First-principles data

orthorhombic TiNbIr₂Co₂ (Amm2) | DFT-PBEsol | density of states within about 0.4 eV of the Fermi level 0.717 states/eV per atom | energy of mixing from NbIrCo and TiIrCo in the P63/mmc structure -4.729 meV/atom
hexagonal SrPd₂In (P6₃/mmc), neutral strontium-site vacancy (VSr), supercell of 32 atoms | DFT-PBEsol | density of states within about 0.4 eV of the Fermi level 0.438 states/eV per atom
Ag9Zn2Al (P4/mmm), neutral Ag-on-Zn antisite, 24-atom cell | DFT (LDA) | density of states within about 0.4 eV of the Fermi level 0.280 states/eV per atom
hexagonal Zr₄C₃Si (P6₃/mmc), neutral interstitial hydrogen atom (Hᵢ), supercell of 64 atoms | DFT-PBEsol (remark: doubtful) | density of states within about 0.4 eV of the Fermi level 0.217 states/eV per atom
trigonal HfSnSe₂Te₂ (P3̄m1), neutral tin on the hafnium site (SnHf), supercell of 24 atoms | rev-vdW-DF2 | density of states within about 0.4 eV of the Fermi level 0.248 states/eV per atom
NbBSe (R-3m), neutral B vacancy, 24-atom cell | r²SCAN+D3(BJ) | density of states within about 0.4 eV of the Fermi level 0.282 states/eV per atom
orthorhombic SnGe₅ (C222₁), gallium substitutional on germanium (GaGe) (site 2 of 4), 1/20 substitution | PBEsol+D3(BJ) | density of states within about 0.4 eV of the Fermi level 0.156 states/eV per atom
orthorhombic Zr₂Ti₄NbN₇ (Immm) | mBEEF | density of states within about 0.4 eV of the Fermi level 0.412 states/eV per atom
tetragonal Sr₂LaMn₂O₇ (I4mm), neutral oxygen-site vacancy (VO) (site 2 of 5), supercell of 48 atoms | DFT-HSE06 | density of states within about 0.4 eV of the Fermi level 0.064 states/eV per atom | spin polarisation near the Fermi level 100 % | net spin moment of the cell 30 μB | largest spin moment on one atom 3.490 μB
tetragonal MnPd₆Al (P4/mmm), neutral interstitial carbon atom (Cᵢ), supercell of 32 atoms | DFT-PBEsol | density of states within about 0.4 eV of the Fermi level 0.683 states/eV per atom | spin polarisation near the Fermi level 12.97 % | net spin moment of the cell 15.53 μB | largest spin moment on one atom 3.810 μB
cubic Ti₂CrIr (Fm3̄m) | r²SCAN+rVV10 | density of states within about 0.4 eV of the Fermi level 0.636 states/eV per atom | spin polarisation near the Fermi level -73.82 % | largest spin moment on one atom 1.705 μB
tetragonal MgAg₂Sn (P4/mmm) | DFT-PBEsol | density of states within about 0.4 eV of the Fermi level 0.294 states/eV per atom
monoclinic Pd₅Cu₂Sb (C2/m), neutral copper-site vacancy (VCu), supercell of 32 atoms | DFT-HSE06 | density of states within about 0.4 eV of the Fermi level 0.272 states/eV per atom
A15 Mo₃Al, tungsten substitutional on aluminum (WAl), 1/8 substitution | HSEsol | density of states within about 0.4 eV of the Fermi level 0.399 states/eV per atom
Ru2PtCoAl4 (P4/mmm) | DFT-PBEsol | density of states within about 0.4 eV of the Fermi level 0.458 states/eV per atom
tetragonal BaSc₂Pt₂ (I4/mmm), titanium substitutional on scandium (TiSc), 1/10 substitution | DFT-r2SCAN (remark: doubtful: the average over energy may be far from the value at the Fermi level itself, and can even change the other way) | density of states within about 0.4 eV of the Fermi level 0.824 states/eV per atom
orthorhombic Ti₃AlO (Cmcm) | DFT-PBEsol | density of states within about 0.4 eV of the Fermi level 0.630 states/eV per atom
orthorhombic NbMoTi₂O₈ (C222) | DFT (LDA) | density of states within about 0.4 eV of the Fermi level 0.445 states/eV per atom | spin polarisation near the Fermi level 43.20 % | largest spin moment on one atom 1.110 μB
MgZrPtPd (F-43m), neutral Pd-on-Zr antisite, 32-atom cell | DFT-r2SCAN | density of states within about 0.4 eV of the Fermi level 0.536 states/eV per atom
tetragonal Ta₅Ru (P4/mmm) | MS1 | density of states within about 0.4 eV of the Fermi level 0.747 states/eV per atom
monoclinic NiCu₇ (P2/m), neutral copper-site vacancy (VCu) (site 3 of 5), supercell of 32 atoms | r²SCAN+rVV10 | density of states within about 0.4 eV of the Fermi level 0.452 states/eV per atom
monoclinic TaNb₄Se₂S₂ (C2/m), neutral selenium-site vacancy (VSe), supercell of 27 atoms | DFT-PBEsol | density of states within about 0.4 eV of the Fermi level 0.584 states/eV per atom
Cd4SSe3 (C2/m), neutral Se vacancy (site 1 of 2), 32-atom cell | DFT-r2SCAN | density of states within about 0.4 eV of the Fermi level 0.110 states/eV per atom
rhombohedral Y₈ZnTe₄Se₃ (R3̄m), neutral tellurium self-interstitial (Teᵢ), supercell of 32 atoms | DFT (LDA) | density of states within about 0.4 eV of the Fermi level 0.495 states/eV per atom